Calculated properties

## gas-phase reaction Ta2I10 → 2 TaI5
rev-vdW-DF2//PBE0-D3(BJ) results
remark: not checked against measurements
dissociation enthalpy at 298 K: 48.7 kJ/mol

## amorphous InGaZnO4, O atom (bonded to 2 In and 2 Ga; to 2 In and 1 Ga without the defect; 3.55 Å from the defect) at interstitial H (charge +1; as a hydroxyl; nearest metals Ga at 2.5 Å, In at 2.7 Å, In at 2.8 Å, Ga at 3.1 Å and In at 3.1 Å)
HSE06 on r2SCAN geometries results
remark: such values missed their lab check; a learned potential made the glass
quadrupole coupling C_Q of ¹⁷O: 4.08 MHz

## gas-phase dissociative ionization e⁻ + SiCl2(OSiMe3) → SiCl2 + OSiMe3⁺ (rearranged) + 2 e⁻
B2GP-PLYP-D3(BJ)//ωB97X-D3(BJ) results
remark: not checked against measurements
thermochemical threshold energy at 0 K: 9.92 eV

## the gas-phase reaction GaMe2(OtBu) → GaMe2 + OtBu
a collision-limit estimate on r2SCAN-D4//PBE0-D3(BJ) results
remark: not checked against measurements
log10 of an upper bound on the high-pressure rate constant in s⁻¹ (200 °C): -22.6
log10 of an upper bound on the high-pressure rate constant in s⁻¹ (300 °C): -15.3
log10 of an upper bound on the high-pressure rate constant in s⁻¹ (400 °C): -10.1

## hydroxylated α-cristobalite SiO2(101) (single silanols, 4.9 OH/nm²), C atom (in C7H12HfN; bonded to 3 H and N; C-N 1.46 Å) of the adsorbed product of the step O-Hf(C5H5)(NMe2)2* + H2 → O-HfH(C5H5)(NMe2)* + HNMe2 (earlier: HfCp(NMe2)3 binds at O-H and loses NMe2 as HNMe2), surface coverage 0.61 nm⁻²
PBEsol ΔSCF on r2SCAN+rVV10 geometries results
remark: its lab check passed, but had no case like this; the product may have lower forms
core-level C 1s binding energy (from the vacuum level of the adsorbate-free surface, calibrated to one measured line): 291.37 eV

## surface reaction SiICH3_ads → CH3_ads + SiI_ads on C54 TiSi2(111), Si termination
optB88-vdW//rev-vdW-DF2 results
remark: the same calculation in rev-vdW-DF2 missed its lab check
activation barrier from the adsorbed reactant: 1.33 eV

## ZrO2 (P42/nmc), Ga on Zr's site
HSE results
remark: the host's gap may be too narrow; not checked against measurements
transition level above valence band (+1/-1): 1.49 eV
transition level below conduction band (+1/-1): 4.25 eV
transition level above valence band (-1/-3): 5.39 eV
transition level below conduction band (-1/-3): 0.35 eV

## GaSb (F-43m), perfect 60° dislocation, Burgers vector 1/2⟨110⟩, line along ⟨110⟩, glide plane (111), core structure: glide set, with a 5/7 ring and a single period, dipole array with cores 21 Å apart
HSE06 on r2SCAN geometries results
remark: this method missed its lab check
highest filled level above the bulk valence band (over both cores, with a bulk gap of 0.78 eV): 0.14 eV
lowest empty level above the bulk valence band (over both cores, with a bulk gap of 0.78 eV): 0.54 eV